Calculated properties

Q: What does DFT-r2SCAN give for Ti2TeSe [P21/c]?
A: The occupation n_3d per Ti atom is 3.0, the occupied Ti 3d band centre relative to E_F is -1.83 eV, the occupation n_5s per Te atom is 1.7, the occupied Te 5s band centre relative to E_F is -12.34 eV, the occupation n_5p per Te atom is 4.6 and the occupied Te 5p band centre relative to E_F is -3.99 eV.

Task: estimate the DFT-r2SCAN result for Pd4Ag3Au [No. 139].
Answer: occupation n_4d per Pd atom 9.5, occupied Pd 4d band centre relative to E_F -1.98 eV, occupation n_4d per Ag atom 9.8, occupied Ag 4d band centre relative to E_F -4.27 eV, occupation n_5d per Au atom 9.7 and occupied Au 5d band centre relative to E_F -3.99 eV

Q: What does r2SCAN+rVV10 give for ordered Hg0.75Cd0.25Cl2 [No. 166]?
A: The formation energy from the elements is -1.0 eV atom⁻¹.

Task: estimate the DFT-r2SCAN result for SrAuGa [No. 44].
Answer: theoretical band gap with SOC 0.00 eV